{"formula": "orthorhombic CdCl3K", "sg": "Pnma", "case": "gap: HSE06, wavelength: 589, thickness: 500", "xc": "r²SCAN+rVV10 with independent particles and HSE06's gap, at 589 nm", "refractive index n at 589 nm (below the direct band gap)": 1.79, "Δn at 589 nm (for hν < direct E_g)": 0.020}
{"formula": "NaNbO3", "sg": "R-3", "case": "gap: HSE06, wavelength: 589, thickness: 500", "xc": "r²SCAN with independent particles and HSE06's gap, at 589 nm", "refractive index n at 589 nm (below the direct band gap)": 2.00, "Δn at 589 nm (for hν < direct E_g)": 0.184}
{"formula": "rhombohedral HfO6Sn2Ti", "sg": "R3m", "case": "gap: HSE06, wavelength: 589, thickness: 500", "xc": "r²SCAN with independent particles and HSE06's gap, at 589 nm", "refractive index n at 589 nm (below the direct band gap)": 2.49, "Δn at 589 nm (for hν < direct E_g)": 0.159}
{"formula": "orthorhombic AgLaO6Ti2", "sg": "Cmmm", "case": "gap: own, wavelength: 589, thickness: 500", "xc": "r²SCAN with independent particles and r²SCANh's gap, at 589 nm", "refractive index n at 589 nm (below the direct band gap)": 2.50, "Δn at 589 nm (for hν < direct E_g)": 0.024}
{"formula": "triclinic CsNbO13Ti3Zr2", "sg": "P-1", "case": "gap: HSE06, wavelength: 589, thickness: 500", "xc": "r²SCAN with independent particles and HSE06's gap, at 589 nm", "refractive index n at 589 nm (below the direct band gap)": 1.90, "Δn at 589 nm (for hν < direct E_g)": 0.192}
{"formula": "chalcopyrite LiInTe2", "sg": "I-42d", "case": "gap: G0W0, wavelength: 589, thickness: 500", "xc": "r²SCAN+rVV10 with independent particles and G0W0's gap, at 589 nm", "refractive index n at 589 nm (below the direct band gap)": 2.69, "Δn at 589 nm (for hν < direct E_g)": 0.013}
{"formula": "GdAu3O6", "sg": "P-3m1", "case": "gap: HSE06, wavelength: 589, thickness: 500", "xc": "r²SCAN with independent particles and HSE06's gap, at 589 nm", "refractive index n at 589 nm (below the direct band gap)": 2.44, "Δn at 589 nm (for hν < direct E_g)": 0.389}
{"formula": "LuBO3", "sg": "P-62c", "case": "gap: HSE06, wavelength: 589, thickness: 500", "xc": "r²SCAN with independent particles and HSE06's gap, at 589 nm", "refractive index n at 589 nm (below the direct band gap)": 1.75, "Δn at 589 nm (for hν < direct E_g)": 0.014}
{"formula": "tetragonal AlO4Sb", "sg": "P-421m", "case": "gap: G0W0, wavelength: 589, thickness: 500", "xc": "r²SCAN with independent particles and G0W0's gap, at 589 nm", "refractive index n at 589 nm (below the direct band gap)": 1.86, "Δn at 589 nm (for hν < direct E_g)": 0.077}
{"formula": "orthorhombic Mg6NbO8", "sg": "Pmma", "case": "gap: G0W0, wavelength: 589, thickness: 500", "xc": "r²SCAN with independent particles and G0W0's gap, at 589 nm", "refractive index n at 589 nm (below the direct band gap)": 1.89, "Δn at 589 nm (for hν < direct E_g)": 0.272}